Relaxed structures from a DFT study of interstitial H near the interface of SiO2 on the polar faces of 4H-SiC (model 3)

They can include metastable forms and reference structures, such as a clean host or a free molecule. Learned potentials proposed many of the starting structures, and made any amorphous part.

A periodic cell (C91H9O62Si119, charge +1), relaxed in r2SCAN:
281
Lattice="11.0972 0 0 -0.4268 11.089 0 -0.2774 0.1456 26.3739" pbc="T T T"
C 4.105 4.494 0.597
C 3.256 7.483 0.583
C 0.021 0.05 0.744
C 8.015 0.786 0.666
C 5.012 1.522 0.693
C 1.941 2.181 0.747
C 10.111 3.009 0.723
C 7.118 3.763 0.668
C 1.136 5.218 0.738
C 5.492 9.643 0.671
C 9.279 5.964 0.787
C 6.294 6.707 0.754
C 0.315 8.17 0.786
C 8.491 8.981 0.815
C 2.399 10.407 0.839
Si 3.698 2.749 1.224
Si 9.754 1.26 1.265
Si 6.72 2.025 1.298
Si 0.708 3.494 1.326
Si 8.83 4.239 1.311
Si 5.831 4.978 1.293
Si 2.848 5.737 1.254
Si 8.01 7.202 1.335
Si 4.994 7.939 1.291
Si 4.172 10.881 1.274
Si -0.123 6.453 1.358
Si 2.011 8.654 1.366
Si 10.211 9.443 1.397
Si 7.155 10.182 1.361
Si 1.607 0.541 1.614
C 9.71 1.271 3.196
C 6.708 2.017 3.194
C 3.704 2.756 3.16
C 0.728 3.494 3.224
C 8.835 4.232 3.211
C 5.84 4.976 3.189
C 2.866 5.725 3.173
C -0.116 6.455 3.247
C 7.997 7.212 3.226
C 4.991 7.936 3.194
C 7.146 10.159 3.238
C 4.151 10.883 3.196
C 2.021 8.66 3.258
C 10.157 9.42 3.28
C 1.595 0.538 3.407
Si 6.282 0.294 3.841
Si 8.42 2.504 3.827
Si 5.418 3.251 3.81
Si 2.44 3.996 3.817
Si 10.545 4.731 3.85
Si 7.557 5.471 3.828
Si 4.565 6.21 3.822
Si 6.704 8.428 3.841
Si 3.326 1.043 3.877
Si 0.291 1.787 3.897
Si 1.592 6.938 3.862
Si 9.706 7.691 3.871
Si 3.724 9.163 3.854
Si 0.748 9.879 3.936
Si 8.86 10.647 3.865
C 6.282 0.289 5.743
C 8.417 2.506 5.734
C 5.424 3.25 5.719
C 2.443 3.993 5.73
C 7.558 5.47 5.732
C 4.569 6.21 5.728
C 6.702 8.422 5.744
C 3.31 1.038 5.771
C 0.299 1.78 5.783
C 10.551 4.734 5.75
C 1.593 6.943 5.761
C 9.698 7.688 5.769
C 3.722 9.165 5.757
C 0.741 9.891 5.814
C 8.849 10.64 5.764
Si 6.705 2.017 6.344
Si 8.843 4.237 6.35
Si 5.848 4.978 6.342
Si 1.589 0.543 6.393
Si 9.691 1.277 6.377
Si 3.723 2.767 6.361
Si 0.736 3.508 6.372
Si 2.869 5.714 6.367
Si -0.115 6.458 6.38
Si 7.986 7.194 6.364
Si 4.996 7.928 6.369
Si 2.022 8.661 6.403
Si 10.122 9.407 6.405
Si 7.137 10.143 6.368
Si 4.153 10.886 6.378
C 6.702 2.013 8.239
C 8.85 4.242 8.241
C 5.846 4.976 8.242
C 1.581 0.54 8.292
C 9.691 1.271 8.263
C 3.714 2.763 8.257
C 0.738 3.508 8.266
C 2.865 5.716 8.268
C -0.108 6.468 8.278
C 7.99 7.195 8.259
C 4.992 7.922 8.27
C 2.017 8.666 8.3
C 10.122 9.41 8.304
C 7.136 10.135 8.268
C 4.144 10.882 8.269
Si 7.138 3.746 8.836
Si 7.984 0.777 8.868
Si 4.989 1.524 8.864
Si 2.008 2.269 8.89
Si 10.125 2.995 8.865
Si 4.136 4.486 8.88
Si 1.161 5.232 8.905
Si 9.281 5.976 8.876
Si 6.288 6.7 8.875
Si 3.287 7.431 8.922
Si 0.31 8.191 8.941
Si 8.421 8.907 8.923
Si 5.425 9.646 8.888
Si 2.437 10.392 8.913
Si 10.537 11.136 8.925
C 10.125 2.984 10.748
C 7.147 3.748 10.717
C 7.972 0.766 10.762
C 4.98 1.525 10.766
C 1.994 2.268 10.799
C 4.131 4.482 10.793
C 1.158 5.235 10.812
C 9.301 5.984 10.765
C 6.295 6.698 10.777
C 3.278 7.425 10.841
C 8.428 8.897 10.847
C 5.421 9.637 10.781
C 2.433 10.399 10.815
C 10.522 11.144 10.843
C 0.316 8.209 10.867
Si 6.707 2.023 11.298
Si 8.878 4.249 11.301
Si 5.865 4.971 11.322
Si 1.57 0.54 11.431
Si 9.645 1.29 11.431
Si 3.692 2.754 11.373
Si 0.71 3.511 11.399
Si 8.009 7.15 11.448
Si 4.998 7.909 11.407
Si 7.128 10.127 11.404
Si 4.149 10.874 11.395
Si 2.849 5.699 11.479
Si -0.101 6.481 11.458
Si 2.028 8.689 11.499
Si 10.124 9.429 11.521
C 8.92 4.266 13.117
C 6.688 2.035 13.181
C 5.855 4.94 13.214
C 1.562 0.572 13.316
C 0.681 3.512 13.279
C 5.011 7.867 13.285
C 7.112 10.111 13.282
C 4.169 10.876 13.284
C 9.577 1.306 13.362
C 3.669 2.742 13.37
C -0.071 6.499 13.374
C 8.006 7.096 13.383
C 2.064 8.718 13.444
Si 5.393 3.231 13.54
C 2.85 5.668 13.451
C 10.125 9.457 13.49
Si 6.293 0.317 13.815
Si 0.211 1.792 13.845
Si 3.302 0.98 13.903
Si 8.316 2.698 13.896
Si 10.527 4.778 13.882
Si 7.585 5.254 13.924
Si 4.606 6.141 13.908
Si 6.722 8.347 13.87
Si 2.329 3.922 14.035
Si 9.702 7.68 14.029
Si 3.835 9.15 13.987
Si 8.754 10.662 14.018
Si 1.632 6.996 14.055
Si 0.777 9.981 14.082
C 7.612 3.856 15.33
O 6.431 0.566 15.419
O 3.39 0.863 15.526
O 0.065 1.865 15.455
O 10.324 4.882 15.519
O 4.87 5.944 15.503
H 9.696 7.64 15.511
O 6.695 8.259 15.493
O 4.219 9.144 15.616
O 8.44 10.685 15.65
O 2.044 3.609 15.661
H 6.631 3.566 15.739
O 1.752 7.171 15.692
O 1.005 10.242 15.721
H 8.232 4.025 16.202
Si 0.993 2.637 16.526
Si 5.543 8.753 16.524
Si 7.101 11.113 16.486
Si 2.391 0.167 16.604
Si 10.555 4.904 17.124
Si 4.734 6.048 17.107
O 1.685 1.44 17.341
Si 1.885 6.758 17.259
O 6.29 9.96 17.305
O 7.902 1.225 17.472
O -0.018 3.421 17.511
O 3.2 5.873 17.507
O 5.221 7.538 17.536
O 0.648 5.839 17.584
O 5.547 4.851 17.792
O 2.745 10.544 17.805
O 9.343 5.529 17.999
O 1.848 7.88 18.416
Si 7.616 1.675 18.982
O 7.074 3.195 19.04
Si 5.752 4.108 19.22
Si 9.632 6.293 19.44
O 10.52 7.668 19.411
Si 2.6 10.545 19.426
O 4.491 3.178 19.62
O 6.534 0.691 19.695
Si 0.92 8.24 19.717
O 9.016 1.589 19.785
O 1.169 9.852 19.824
O 3.848 9.626 19.915
O 3.085 0.954 20.05
O 8.177 6.697 19.989
O 5.982 5.243 20.339
O 10.412 5.186 20.346
O 5.89 7.892 20.51
Si 3.862 2.193 20.76
Si 6.781 6.575 20.788
Si 4.784 8.947 21.049
O 1.364 7.639 21.163
Si 6.286 0.611 21.312
Si 9.067 1.689 21.395
O 5.037 1.56 21.679
O 2.93 3.065 21.739
O 9.419 3.193 21.816
Si 10.357 4.502 21.811
O 5.582 10.172 21.765
O 10.136 0.657 22.012
O 7.615 1.241 21.987
O 3.817 8.138 22.048
O 2.796 5.709 22.084
Si 2.47 7.284 22.295
O 0.698 4.147 22.424
O 7.121 6.403 22.363
Si 2.297 4.263 22.614
O 9.648 5.567 22.776
O 8.723 9.635 23.255
Si 8.259 6 23.43
Si 9.493 11.05 23.448
O 2.007 7.601 23.853
O -0.136 11.001 24.118
O 2.698 4.192 24.198
O 8.664 7.277 24.317
Si 8.047 8.738 24.421
O 9.025 0.83 24.468
O 7.762 4.909 24.485
O 6.439 8.611 24.522
O 5.27 4.135 24.601
O 7.132 2.427 24.659
O 3.947 9.114 24.684
O 5.952 11.1 24.661
O 4.067 6.408 24.756
Si 3.155 7.734 25.045
Si 3.906 4.824 25.1
Si 7.584 0.989 25.185
Si 6.749 3.877 25.186
Si 5.374 9.672 25.186
Si 0.811 0.385 25.561
O 1.349 1.961 25.701
O 8.525 9.439 25.791
O 1.734 10.542 25.789
H 4.741 1.649 25.967
H 9.867 3.178 25.998
H 0.804 5.357 26.012
H 6.036 6.852 26.032
H 9.035 6.126 26.072
H 0.037 8.328 26.061

A periodic cell (C91H9O62Si119, charge -1), relaxed in r2SCAN:
281
Lattice="11.0972 0 0 -0.4268 11.089 0 -0.2774 0.1456 26.3739" pbc="T T T"
C 4.111 4.497 0.598
C 3.262 7.486 0.581
C 0.027 0.053 0.744
C 8.021 0.79 0.667
C 5.018 1.526 0.694
C 1.948 2.184 0.747
C 10.118 3.013 0.723
C 7.124 3.766 0.67
C 1.143 5.221 0.738
C 5.498 9.646 0.671
C 9.286 5.968 0.787
C 6.301 6.71 0.753
C 0.322 8.174 0.786
C 8.499 8.984 0.816
C 2.405 10.41 0.837
Si 3.705 2.752 1.232
Si 9.761 1.264 1.273
Si 6.726 2.029 1.306
Si 0.715 3.498 1.333
Si 8.837 4.243 1.318
Si 5.838 4.982 1.301
Si 2.854 5.74 1.261
Si 8.018 7.205 1.34
Si 5.001 7.941 1.297
Si 4.179 10.885 1.281
Si -0.116 6.457 1.364
Si 2.018 8.657 1.371
Si 10.218 9.446 1.404
Si 7.163 10.185 1.367
Si 1.615 0.544 1.617
C 9.718 1.274 3.195
C 6.716 2.021 3.194
C 3.712 2.759 3.159
C 0.736 3.497 3.224
C 8.843 4.236 3.21
C 5.848 4.979 3.189
C 2.875 5.729 3.172
C -0.108 6.458 3.245
C 8.004 7.216 3.224
C 4.999 7.94 3.193
C 7.154 10.162 3.237
C 4.159 10.886 3.195
C 2.03 8.664 3.256
C 10.165 9.424 3.278
C 1.604 0.541 3.405
Si 8.428 2.508 3.837
Si 5.426 3.255 3.821
Si 2.449 3.999 3.827
Si 7.565 5.474 3.838
Si 4.573 6.214 3.832
Si 6.291 0.297 3.851
Si 3.334 1.046 3.886
Si 0.299 1.79 3.905
Si 10.553 4.735 3.859
Si 1.601 6.941 3.87
Si 9.714 7.694 3.879
Si 6.712 8.431 3.851
Si 3.733 9.167 3.863
Si 0.757 9.882 3.943
Si 8.868 10.651 3.873
C 6.292 0.293 5.741
C 8.426 2.509 5.732
C 5.433 3.254 5.718
C 2.454 3.996 5.728
C 10.559 4.737 5.748
C 7.566 5.474 5.731
C 4.578 6.213 5.728
C 6.711 8.427 5.743
C 3.32 1.042 5.769
C 0.308 1.783 5.781
C 1.603 6.946 5.76
C 9.707 7.691 5.767
C 3.732 9.169 5.756
C 0.751 9.894 5.811
C 8.858 10.644 5.761
Si 1.6 0.546 6.404
Si 9.7 1.28 6.389
Si 6.715 2.021 6.36
Si 3.734 2.77 6.377
Si 0.746 3.512 6.382
Si 8.85 4.24 6.364
Si 5.857 4.981 6.359
Si 2.88 5.716 6.381
Si -0.105 6.461 6.391
Si 7.995 7.198 6.377
Si 5.006 7.931 6.383
Si 2.033 8.664 6.413
Si 10.132 9.41 6.415
Si 7.147 10.148 6.382
Si 4.163 10.891 6.392
C 6.712 2.017 8.237
C 8.856 4.245 8.241
C 5.855 4.98 8.241
C 1.593 0.543 8.287
C 9.7 1.274 8.259
C 3.727 2.768 8.256
C 0.749 3.511 8.259
C 2.878 5.719 8.267
C -0.098 6.472 8.273
C 7.998 7.2 8.256
C 5.005 7.925 8.27
C 2.029 8.669 8.296
C 10.133 9.414 8.298
C 7.147 10.141 8.267
C 4.156 10.888 8.27
Si 10.975 0.052 8.933
Si 7.991 0.786 8.89
Si 5.003 1.532 8.893
Si 2.022 2.274 8.905
Si 10.135 2.999 8.875
Si 7.14 3.747 8.863
Si 4.151 4.487 8.908
Si 1.174 5.234 8.914
Si 9.29 5.979 8.885
Si 6.298 6.698 8.898
Si 3.299 7.433 8.935
Si 0.322 8.195 8.948
Si 8.432 8.912 8.933
Si 5.437 9.651 8.901
Si 2.45 10.397 8.923
C 10.136 2.989 10.739
C 7.146 3.749 10.726
C 10.963 0.06 10.833
C 7.979 0.779 10.766
C 4.994 1.532 10.773
C 2.013 2.274 10.786
C 4.145 4.484 10.798
C 1.171 5.238 10.805
C 9.311 5.989 10.754
C 6.306 6.692 10.782
C 3.292 7.428 10.841
C 8.441 8.903 10.839
C 5.435 9.641 10.78
C 2.448 10.4 10.813
C 0.331 8.214 10.858
Si 8.875 4.249 11.307
Si 1.587 0.551 11.429
Si 9.653 1.297 11.446
Si 6.71 2.035 11.376
Si 3.715 2.761 11.438
Si 0.725 3.507 11.398
Si 5.872 4.963 11.398
Si 5.017 7.91 11.415
Si 7.144 10.138 11.411
Si 4.166 10.887 11.407
Si 2.867 5.694 11.489
Si -0.093 6.482 11.453
Si 8.018 7.152 11.463
Si 2.043 8.692 11.506
Si 10.137 9.437 11.52
C 8.934 4.274 13.093
C 6.702 2.03 13.214
C 5.86 4.951 13.243
C 1.585 0.572 13.305
C 3.704 2.752 13.323
C 0.701 3.513 13.268
C -0.059 6.505 13.348
C 5.025 7.881 13.283
C 7.131 10.112 13.28
C 4.183 10.879 13.287
C 9.603 1.311 13.352
C 2.86 5.671 13.445
C 8.028 7.106 13.371
C 2.078 8.715 13.449
C 10.146 9.463 13.479
Si 6.315 0.337 13.809
Si 0.226 1.792 13.825
Si 3.329 1.023 13.88
Si 10.531 4.775 13.859
Si 4.631 6.139 13.893
Si 6.747 8.345 13.859
Si 8.312 2.742 13.96
Si 5.468 3.25 13.951
Si 2.372 3.893 14.009
Si 7.6 5.214 13.985
Si 1.636 6.983 14.044
Si 9.711 7.681 14.007
Si 3.854 9.161 13.985
Si 8.774 10.678 14
Si 0.794 9.989 14.068
C 7.739 3.899 15.28
O 6.415 0.491 15.434
O 0.11 1.84 15.441
H 5.219 3.179 15.399
O 3.396 0.867 15.511
O 10.48 4.944 15.495
O 4.818 6.017 15.512
H 9.722 7.648 15.49
O 6.705 8.256 15.488
O 4.225 9.141 15.624
O 8.463 10.683 15.643
O 2.069 3.608 15.652
O 1.723 7.141 15.696
O 1.013 10.243 15.716
H 7.211 3.741 16.209
Si 1.013 2.644 16.501
Si 5.555 8.746 16.517
Si 7.115 11.084 16.471
Si 2.397 0.183 16.579
Si 10.542 4.888 17.093
Si 4.712 6.069 17.103
O 1.702 1.451 17.342
Si 1.855 6.733 17.256
O 6.327 9.93 17.323
O 7.91 1.193 17.475
O -0.017 3.41 17.491
O 3.186 5.882 17.545
O 0.625 5.824 17.646
O 5.219 7.549 17.555
O 5.527 4.876 17.808
O 2.739 10.553 17.799
O 9.334 5.515 17.994
O 1.825 7.885 18.401
Si 7.609 1.671 18.959
O 7.052 3.184 19.037
Si 5.74 4.111 19.206
Si 9.636 6.278 19.415
O 10.508 7.667 19.433
Si 2.593 10.543 19.408
O 4.48 3.183 19.631
O 6.534 0.689 19.697
Si 0.915 8.236 19.703
O 9.003 1.603 19.789
O 1.169 9.847 19.834
O 3.842 9.625 19.913
O 8.185 6.681 19.994
O 3.082 0.944 20.063
O 5.987 5.224 20.355
O 10.409 5.18 20.35
O 5.895 7.884 20.513
Si 3.859 2.188 20.758
Si 6.785 6.563 20.777
Si 4.785 8.943 21.034
O 1.369 7.634 21.157
Si 6.283 0.609 21.305
Si 9.055 1.694 21.392
O 5.034 1.557 21.683
O 2.928 3.054 21.752
O 9.415 3.192 21.836
Si 10.355 4.502 21.81
O 5.581 10.168 21.76
O 10.13 0.665 22.011
O 7.61 1.235 21.995
O 3.824 8.133 22.044
O 2.8 5.705 22.088
Si 2.474 7.284 22.285
O 0.697 4.147 22.43
O 7.123 6.404 22.361
Si 2.298 4.259 22.614
O 9.653 5.565 22.786
O 8.73 9.64 23.255
Si 8.26 6.002 23.425
Si 9.495 11.059 23.446
O 2.016 7.601 23.848
O -0.133 11.012 24.116
O 2.7 4.194 24.201
O 8.666 7.281 24.312
Si 8.052 8.742 24.42
O 9.027 0.833 24.47
O 7.76 4.915 24.486
O 6.445 8.617 24.521
O 5.272 4.133 24.604
O 7.138 2.432 24.661
O 3.955 9.115 24.682
O 5.956 11.105 24.663
O 4.074 6.408 24.754
Si 3.162 7.734 25.044
Si 3.909 4.824 25.104
Si 7.587 0.994 25.19
Si 6.752 3.881 25.191
Si 5.379 9.676 25.191
Si 0.814 0.39 25.564
O 1.353 1.965 25.699
O 8.532 9.44 25.789
O 1.739 10.547 25.785
H 4.748 1.653 25.968
H 9.874 3.181 25.999
H 0.812 5.36 26.013
H 6.043 6.854 26.032
H 9.043 6.128 26.072
H 0.044 8.331 26.062

A periodic cell (C91H9O62Si119, net moment 1 μB), relaxed in r2SCAN:
281
Lattice="11.0972 0 0 -0.4268 11.089 0 -0.2774 0.1456 26.3739" pbc="T T T"
C 4.11 4.495 0.596
C 3.261 7.485 0.582
C 0.026 0.052 0.743
C 8.019 0.788 0.666
C 5.017 1.524 0.693
C 1.946 2.183 0.747
C 10.117 3.011 0.723
C 7.123 3.765 0.668
C 1.141 5.22 0.738
C 5.497 9.645 0.671
C 9.284 5.967 0.787
C 6.299 6.709 0.753
C 0.32 8.172 0.785
C 8.497 8.983 0.815
C 2.404 10.409 0.838
Si 3.704 2.751 1.228
Si 9.759 1.262 1.269
Si 6.725 2.027 1.302
Si 0.713 3.497 1.329
Si 8.836 4.242 1.315
Si 5.837 4.981 1.297
Si 2.853 5.739 1.257
Si 8.016 7.204 1.337
Si 4.999 7.941 1.294
Si 4.177 10.883 1.277
Si -0.118 6.455 1.361
Si 2.017 8.656 1.369
Si 10.216 9.445 1.4
Si 7.161 10.184 1.364
Si 1.613 0.543 1.615
C 9.716 1.273 3.195
C 6.714 2.02 3.193
C 3.711 2.758 3.159
C 0.734 3.496 3.224
C 8.841 4.234 3.21
C 5.846 4.978 3.188
C 2.873 5.728 3.172
C -0.11 6.457 3.245
C 8.003 7.215 3.225
C 4.997 7.939 3.193
C 7.152 10.161 3.237
C 4.157 10.886 3.195
C 2.028 8.663 3.256
C 10.164 9.423 3.278
C 1.602 0.54 3.406
Si 6.289 0.296 3.846
Si 8.426 2.507 3.832
Si 5.425 3.254 3.815
Si 2.447 3.998 3.822
Si 7.563 5.473 3.833
Si 4.572 6.213 3.827
Si 6.71 8.43 3.846
Si 3.332 1.045 3.881
Si 0.297 1.79 3.901
Si 10.551 4.734 3.854
Si 1.599 6.94 3.866
Si 9.712 7.693 3.875
Si 3.731 9.166 3.858
Si 0.755 9.882 3.939
Si 8.866 10.65 3.868
C 6.289 0.292 5.741
C 8.423 2.509 5.732
C 5.431 3.253 5.718
C 2.452 3.995 5.729
C 10.557 4.736 5.748
C 7.564 5.473 5.731
C 4.576 6.213 5.728
C 6.709 8.426 5.743
C 3.318 1.041 5.77
C 0.306 1.782 5.781
C 1.601 6.945 5.76
C 9.705 7.69 5.767
C 3.73 9.169 5.757
C 0.748 9.893 5.812
C 8.856 10.643 5.762
Si 1.597 0.545 6.398
Si 9.697 1.279 6.382
Si 6.712 2.02 6.352
Si 3.732 2.77 6.371
Si 0.744 3.511 6.376
Si 8.849 4.24 6.356
Si 5.855 4.98 6.351
Si 2.877 5.716 6.375
Si -0.107 6.461 6.384
Si 7.993 7.197 6.37
Si 5.004 7.931 6.376
Si 2.03 8.664 6.408
Si 10.13 9.409 6.409
Si 7.144 10.147 6.375
Si 4.161 10.891 6.386
C 6.709 2.017 8.238
C 8.855 4.245 8.24
C 5.853 4.979 8.241
C 1.59 0.543 8.288
C 9.697 1.274 8.26
C 3.724 2.767 8.257
C 0.747 3.511 8.26
C 2.875 5.718 8.268
C -0.1 6.471 8.274
C 7.997 7.199 8.257
C 5.002 7.925 8.27
C 2.026 8.669 8.297
C 10.13 9.413 8.3
C 7.144 10.14 8.267
C 4.154 10.887 8.27
Si 10.972 0.051 8.926
Si 7.988 0.784 8.88
Si 5 1.531 8.884
Si 2.019 2.273 8.899
Si 10.134 2.998 8.866
Si 7.14 3.747 8.85
Si 4.148 4.487 8.899
Si 1.171 5.234 8.908
Si 9.289 5.98 8.877
Si 6.295 6.698 8.889
Si 3.296 7.433 8.928
Si 0.319 8.194 8.943
Si 8.429 8.912 8.925
Si 5.434 9.65 8.894
Si 2.447 10.396 8.917
C 10.135 2.987 10.738
C 7.149 3.75 10.721
C 7.975 0.778 10.765
C 4.99 1.532 10.774
C 2.008 2.273 10.788
C 4.143 4.484 10.799
C 1.169 5.237 10.808
C 9.311 5.989 10.757
C 6.303 6.692 10.78
C 3.289 7.428 10.84
C 8.438 8.903 10.841
C 5.432 9.641 10.779
C 2.444 10.402 10.813
C 10.533 11.147 10.835
C 0.327 8.212 10.863
Si 8.878 4.25 11.288
Si 1.583 0.55 11.425
Si 9.652 1.293 11.427
Si 6.707 2.037 11.354
Si 3.707 2.76 11.425
Si 0.723 3.509 11.393
Si 5.871 4.962 11.376
Si 8.015 7.155 11.445
Si 5.012 7.911 11.408
Si 7.138 10.137 11.405
Si 4.162 10.885 11.401
Si 2.864 5.696 11.482
Si -0.092 6.482 11.454
Si 2.041 8.693 11.5
Si 10.134 9.434 11.516
C 8.927 4.271 13.091
C 6.693 2.047 13.208
C 5.864 4.934 13.236
C 1.574 0.572 13.307
C 3.681 2.747 13.328
C 0.69 3.515 13.271
C 5.023 7.877 13.281
C 7.126 10.115 13.28
C 4.181 10.883 13.285
C 9.597 1.308 13.351
C 2.863 5.67 13.445
C -0.059 6.5 13.366
C 8.024 7.109 13.373
C 2.076 8.719 13.443
C 10.14 9.461 13.481
Si 6.31 0.338 13.815
Si 0.226 1.793 13.831
Si 3.316 1.01 13.885
Si 8.329 2.698 13.887
Si 5.409 3.234 13.896
Si 10.53 4.775 13.865
Si 7.593 5.267 13.909
Si 4.63 6.139 13.9
Si 6.735 8.352 13.863
Si 2.357 3.903 14.013
Si 1.646 6.991 14.046
Si 9.715 7.684 14.017
Si 3.852 9.16 13.985
Si 8.767 10.667 14.007
Si 0.791 9.986 14.071
C 7.782 3.917 15.282
O 6.425 0.514 15.433
O 0.085 1.858 15.444
H 5.375 3.212 15.372
O 3.392 0.867 15.513
O 10.332 4.887 15.505
O 4.84 6.001 15.511
H 9.711 7.647 15.499
O 6.705 8.254 15.489
O 4.23 9.146 15.619
O 8.46 10.685 15.644
O 2.05 3.618 15.652
O 1.753 7.162 15.69
O 1.009 10.243 15.716
H 7.612 3.867 16.351
Si 1.007 2.643 16.509
Si 5.554 8.748 16.521
Si 7.115 11.092 16.479
Si 2.396 0.176 16.586
Si 10.543 4.893 17.105
Si 4.721 6.062 17.106
O 1.695 1.447 17.336
Si 1.874 6.748 17.252
O 6.323 9.937 17.318
O 7.915 1.206 17.471
O -0.013 3.418 17.498
O 3.192 5.875 17.532
O 5.219 7.547 17.55
O 0.628 5.841 17.584
O 5.543 4.87 17.799
O 2.74 10.547 17.799
O 9.335 5.513 18
O 1.834 7.877 18.409
Si 7.614 1.67 18.968
O 7.064 3.188 19.021
Si 5.746 4.107 19.207
Si 9.632 6.281 19.43
O 10.514 7.661 19.419
Si 2.595 10.542 19.413
O 4.487 3.175 19.619
O 6.535 0.69 19.692
Si 0.916 8.235 19.71
O 9.009 1.599 19.788
O 1.167 9.846 19.826
O 3.844 9.624 19.911
O 8.178 6.686 19.991
O 3.081 0.947 20.053
O 5.988 5.224 20.349
O 10.411 5.178 20.346
O 5.887 7.88 20.511
Si 3.86 2.189 20.754
Si 6.781 6.563 20.784
Si 4.782 8.942 21.038
O 1.363 7.636 21.16
Si 6.284 0.607 21.305
Si 9.06 1.691 21.394
O 5.034 1.554 21.677
O 2.931 3.061 21.741
O 9.416 3.192 21.829
Si 10.357 4.5 21.811
O 5.584 10.166 21.757
O 10.132 0.66 22.011
O 7.611 1.237 21.989
O 3.817 8.137 22.044
O 2.796 5.707 22.085
Si 2.47 7.284 22.29
O 0.699 4.144 22.426
O 7.122 6.4 22.363
Si 2.299 4.26 22.613
O 9.653 5.568 22.778
O 8.729 9.636 23.255
Si 8.262 6 23.427
Si 9.495 11.054 23.447
O 2.011 7.601 23.851
O -0.133 11.008 24.116
O 2.703 4.191 24.197
O 8.665 7.278 24.313
Si 8.05 8.739 24.421
O 9.026 0.832 24.467
O 7.767 4.909 24.485
O 6.443 8.614 24.52
O 5.275 4.137 24.601
O 7.134 2.429 24.66
O 3.952 9.114 24.682
O 5.955 11.102 24.661
O 4.07 6.409 24.753
Si 3.159 7.734 25.045
Si 3.91 4.824 25.101
Si 7.586 0.991 25.187
Si 6.753 3.879 25.188
Si 5.378 9.674 25.188
Si 0.814 0.388 25.562
O 1.353 1.964 25.699
O 8.53 9.44 25.789
O 1.738 10.545 25.786
H 4.746 1.651 25.967
H 9.873 3.18 25.998
H 0.81 5.359 26.012
H 6.041 6.854 26.032
H 9.042 6.128 26.072
H 0.043 8.33 26.061
